Calculated properties

Crystal	Space group	Method	Result
Nd$_{4}$Bi$_{3}$ intermetallic	I-43d, #220	r²SCAN+rVV10	field gradient Vzz (Bi) 17.0 ×10²¹ V/m²; field gradient's asymmetry (Bi) 0.00; quadrupole coupling size (Bi) 174 MHz; highest NQR line (Bi) 29.0 MHz
Fe$_{2}$NiPt$_{9}$ intermetallic	P4/mmm, #123	r²SCAN	field gradient Vzz (Fe) -0.20 ×10²¹ V/m²
V$_{4}$AuZnC$_{2}$ (vanadium gold zinc carbide)	P-6m2, #187	r²SCAN	field gradient Vzz (C) 0.11 ×10²¹ V/m²
Sc$_{7}$Hf$_{2}$ intermetallic	P-31m, #162	r²SCAN	field gradient Vzz (Hf) 5.28 ×10²¹ V/m²; field gradient's asymmetry (Hf) 0.00; quadrupole coupling size (Hf) 430 MHz; highest NQR line (Hf) 92.2 MHz
LaAuSb$_{2}$ (lanthanum gold antimonide)	I4/mmm, #139	r²SCAN+rVV10	field gradient Vzz (Au) -3.80 ×10²¹ V/m²; field gradient's asymmetry (Au) 0.00
Hg$_{2}$SnCl$_{2}$ (mercury tin chloride)	R-3m, #166	r²SCAN+rVV10	field gradient Vzz (Hg) -2.38 ×10²¹ V/m²; field gradient's asymmetry (Hg) 0.00; quadrupole coupling size (Hg) 22.3 MHz; highest NQR line (Hg) 11.2 MHz
CsHgF$_{2}$ (cesium mercury fluoride)	P2$_{1}$/c, #14	r²SCAN	field gradient Vzz (Hg) -39.8 ×10²¹ V/m²; field gradient's asymmetry (Hg) 0.31
La$_{2}$Pt$_{6}$Si (lanthanum platinum silicide)	C2/m, #12	r²SCAN	field gradient Vzz (La) 2.23 ×10²¹ V/m²; field gradient's asymmetry (La) 0.57; quadrupole coupling size (La) 11.1 MHz; highest NQR line (La) 2.30 MHz
Ti3RhPtIn3	P-6	r²SCAN	field gradient Vzz (Pt) 10.8 ×10²¹ V/m²; field gradient's asymmetry (Pt) 0.25
NiPt$_{2}$Zn$_{3}$ intermetallic	P4/mmm, #123	r²SCAN	field gradient Vzz (Ni) 0.03 ×10²¹ V/m²; field gradient Vzz (Pt) 16.4 ×10²¹ V/m²; field gradient's asymmetry (Pt) 0.00
Sr$_{2}$BiOsO$_{6}$ (strontium bismuth osmium oxide)	C2/m, #12	r²SCAN	field gradient Vzz (Bi) -1.32 ×10²¹ V/m²; field gradient's asymmetry (Bi) 0.69
Cu$_{2}$AgAu intermetallic	P4/mmm, #123	r²SCAN	field gradient Vzz (Au) 1.54 ×10²¹ V/m²; field gradient's asymmetry (Au) 0.00; quadrupole coupling size (Au) 20.4 MHz; highest NQR line (Au) 10.2 MHz